Computed values

the reaction AlH(CH3)I* → AlH(CH3)* + I* on Al/Cu-terminated η2-CuAl(001) (axes b < c < a) by optB88-vdW//rev-vdW-DF2 (remark: this method puts whole depositions too far uphill) => ΔEr (each adsorbed species calculated separately) -0.11 eV